First-principles data

compound & symmetry & system & theory & remark & result \\
\hline
(10-10) wurtzite zinc(II) oxide surface & - & 5.6-Å-thick slab & DFT (PBE) & doubtful: it includes the strain energy of another functional's geometry & surface energy σ 0.84 J/m² \\
CsRbPdBr5Cl & Imm2 & - & r2SCAN meta-GGA & - & enthalpy of mixing ΔH$_{mix}$ from the F-43m end members CsRbPdCl$_6$ and CsRbPdBr$_6$ 2.184 meV/atom \\